When interstitial Cr in luzonite Ga3AlAs4 in P-43m (an ordered alloy) is calculated with r2SCAN with HSE06 band edges (remark: a lower state may be missing; a further charge may be stable), the maximum stable charge state is 1 e and the minimum stable charge state is 0.00 e. We ran r2SCAN with HSE06 band edges on Re at the Al position in GaAl7N8 in Cm (an ordered alloy, on the 4b site with 4 N neighbours at a mean 1.89 Å) (remark: a charge may not be stable) and found that its maximum stable charge state is 4 e.